First-principles data

| Formula | Space group | Method | Remark | Energy relative to the composition-weighted average of Hf3Ti2S5Se5 and Mo3Ti2S5Se5 in their Cm forms [meV/atom] |
|---|---|---|---|---|
| monoclinic Hf2MoTi2S5Se5 | No. 8 | r²SCAN+rVV10 | doubtful: the cell and its end members may not have kept one structure | 27.29 |
| monoclinic HfMo2Ti2S5Se5 | No. 8 | SevenNet-0 (machine-learned potential) | doubtful: it includes the strain energy of another functional's geometry | 31.56 |